DFT results

With r²SCAN, we obtain for PdRh2Zr3 [P4/mmm, No. 123] a C11 of 174 GPa, a C12 of 162 GPa, a C13 of 153 GPa, a C33 of 197 GPa, a C44 of 38.6 GPa and a C66 of 38.8 GPa.